Task: estimate the r²SCAN+rVV10 result for H2 on an otherwise clean Al(111) surface (coverage 0.91 × 10¹⁴ cm⁻², molecular state).
Answer: minimum non-bonding separation of adsorbate H from surface Al 3.66 Å and largest change in hydrogen-hydrogen bond length on adsorption 0.003 Å

Task: estimate the HSE06 ΔSCF on r²SCAN+rVV10 geometries result for an F atom (in F5W; bonded to W, and to Hf of the surface; F-W 2.13 Å, F-surface Hf 2.17 Å) of the adsorbed product of the step WF6 → WF5* + F* on bare monoclinic HfO2(-111) (coverage 0.76 per nm²) (remark: its lab check passed, but had no case like this; the product may have lower forms).
Answer: F 1s binding energy (referenced to the vacuum level of the adsorbate-free surface, calibrated to one measured line) 690.36 eV